{"formula": "(11-20) Zn2SSe surface", "sg": "R3m, No. 160", "case": "7.8 Å film", "xc": "MACE-MPA-0 (machine-learned potential)", "surface energy [J/m²]": 0.34}
{"formula": "LaCu2Sn2", "sg": "P4/nmm", "case": "(100) surface, 9.0 Å film", "xc": "r2SCAN", "remark": "doubtful: it includes the strain energy of another functional's geometry", "surface energy [J/m²]": 1.03}
{"formula": "β-Si3N4", "sg": "P63/m", "case": "(0001) surface, 4.4 Å film", "xc": "LDA", "surface energy [J/m²]": 3.41, "experiment": "Si3N4 (phase not stated): mean surface energy 1.8 J/m² (clean powder)"}
{"formula": "(110) rutile-type IrO2 surface", "case": "12.8 Å film", "xc": "r2SCAN", "surface energy [J/m²]": 1.79}
{"formula": "Ag2CuAl", "sg": "Cm", "case": "(010) surface, 7.4 Å film", "xc": "PBEsol", "surface energy [J/m²]": 1.42}
{"formula": "FeSb2", "sg": "Pnnm", "case": "(001) surface, 7.8 Å film", "xc": "PBEsol", "remark": "doubtful", "surface energy [J/m²]": 1.30}
{"formula": "(11-20) MgSnCTe surface", "sg": "R3m, No. 160", "case": "3.9 Å film", "xc": "PBE", "surface energy [J/m²]": 0.30}
{"formula": "ThSb", "sg": "Fm-3m", "case": "(001) surface, 18.9 Å film", "xc": "LDA", "remark": "doubtful: it includes the strain energy of another functional's geometry", "surface energy [J/m²]": 0.80}
{"formula": "(11-20) PbSnSSe surface", "sg": "R3m, No. 160", "case": "6.3 Å film", "xc": "PBEsol", "surface energy [J/m²]": 0.46}
{"formula": "(11-20) PtCuAl4 surface", "sg": "R-3m, No. 166", "case": "8.2 Å film", "xc": "PBEsol", "surface energy [J/m²]": 1.49}
{"formula": "(110) half-Heusler HfPtGe surface", "case": "4.3 Å film", "xc": "PBEsol", "surface energy [J/m²]": 1.99}
{"formula": "(11-20) Hg2SSe surface", "sg": "P3m1, No. 156", "case": "8.5 Å film", "xc": "r2SCAN", "remark": "doubtful: it includes the strain energy of another functional's geometry", "surface energy [J/m²]": 0.15}